Simulation summary

Calculations on Co$_{3}$RuSi$_{4}$ (space group R3, No. 146) (-2% (0001) biaxial strain) with GGA-PBE yield an electronic density of states near the Fermi level (within about 0.2 eV) of 0.526 states/eV per atom, a near-E$_{F}$ spin polarization of -39.00 %, a largest on-site spin moment of 0.284 μ_B, an E(ε) − E(0) of 11.30 meV atom⁻¹ and an average of the two in-plane principal stresses (tension taken as positive) of -8.025 GPa. With r²SCAN, we obtain for Pd5RuGe3 (space group Amm2) an electronic density of states near the Fermi level (within about 0.2 eV) of 0.491 states/eV per atom. Calculations on MoFeB (space group P-62m) with vdW-DF-cx yield an electronic density of states near the Fermi level (within about 0.2 eV) of 0.555 states/eV per atom, a near-E$_{F}$ spin polarization of 4.43 % and a largest on-site spin moment of 1.097 μ_B. Calculations on zinc blende Sn$_{0.5}$Ge$_{0.5}$ with WC (remark: doubtful) yield an electronic density of states near the Fermi level (within about 0.2 eV) of 0.044 states/eV per atom. With PBE+D3(BJ), we obtain for SnGaLu (space group Imma, No. 74) (at a pressure of 3 GPa) an electronic density of states near the Fermi level (within about 0.2 eV) of 0.464 states/eV per atom. Calculations on PbCdAs$_{2}$ (space group P-4m2, No. 115) with GGA-PBE (remark: doubtful) yield an electronic density of states near the Fermi level (within about 0.2 eV) of 0.169 states/eV per atom. Calculations on Ti2SiGe (space group C2/m) with r²SCAN yield an electronic density of states near the Fermi level (within about 0.2 eV) of 0.514 states/eV per atom and a ⟨v$_{F}$⟩ of 3.591 10⁵ m/s. With BLYP, we obtain for Heusler Zn$_{2}$AgAu (+1.6% (001) biaxial strain) an electronic density of states near the Fermi level (within about 0.2 eV) of 0.269 states/eV per atom, a ⟨v$_{F}$⟩ of 13.50 10⁵ m/s and an average of the two in-plane principal stresses (tension taken as positive) of -0.145 GPa.